Task: estimate the r2SCAN result for Ti2AgCu (P4mm) (fixed Hf2AgCu cell).
Answer: average distance from each atom to its closest neighbor 2.816 Å and mean distance between the titanium site and the 14 closest atoms 3.062 Å

Task: estimate the M08-HX result for ordered K0.25Rb0.75ClF (Amm2) (applied [001]–[100] shear of +5.4%).
Answer: computed electronic band gap 7.8 eV

Task: estimate the PET-OMAD-S (machine-learned potential) result for Mg4Pt3AuGa2 (C2) (+3% equibiaxial strain in (001)).
Answer: cell volume per atom 18 Å3/atom

Q: What does PET-OMAD-S (machine-learned potential) give for Cu2HgGeS2Se2 (Fmm2)?
A: The lowest zone-centre optic mode frequency (negative when imaginary) is 36.73 1/cm, the average lattice thermal conductivity at 300 K is 1.466 W/mK and the mean phonon thermal conductivity κ_ph at 300 K, excluding phonon-isotope scattering is 1.473 W/mK.